Simulation summary

When Ag2Cu2Al (11-20) in No. 160 (4.2 Å slab) is calculated with DFT (r2SCAN) (remark: doubtful), the near-Fermi-level density of states (DOS, window half-width ≈ 0.2 eV) is 0.399 states/eV per atom.

When Na2CdSi in No. 216 is calculated with DFT (r2SCAN) (remark: doubtful), the near-Fermi-level density of states (DOS, window half-width ≈ 0.2 eV) is 0.011 states/eV per atom.

When the (001) surface of K in Im-3m (13.0 Å film) is calculated with DFT (r2SCAN) (remark: doubtful: the k-mesh, or the interpolation on it, may be too coarse), the near-Fermi-level density of states (DOS, window half-width ≈ 0.2 eV) is 0.752 states/eV per atom.

When the (110) surface of MgLiSn in F-43m (9.0 Å film) is calculated with DFT-PBE, the near-Fermi-level density of states (DOS, window half-width ≈ 0.2 eV) is 0.578 states/eV per atom.

We ran DFT-PBE on the (001) surface of Ti3GaAl2 in P2/m (20.8 Å film) and found that its near-Fermi-level density of states (DOS, window half-width ≈ 0.2 eV) is 1.022 states/eV per atom.

We ran DFT (r2SCAN) on RuIrSi2 (110) in No. 123 (19.0 Å slab) and found that its near-Fermi-level density of states (DOS, window half-width ≈ 0.2 eV) is 0.399 states/eV per atom.

We ran DFT-PBE on orthorhombic platinum monosilicide (001) (6.0 Å slab) and found that its near-Fermi-level density of states (DOS, window half-width ≈ 0.2 eV) is 0.530 states/eV per atom.

When the (001) surface of FeCo4 in Immm (18.9 Å film) is calculated with vdW-DF-cx, the near-Fermi-level density of states (DOS, window half-width ≈ 0.2 eV) is 1.069 states/eV per atom, the electron spin polarization in an energy window around E_F is -69.07 % and the largest local magnetic moment (spin contribution) is 2.623 μB.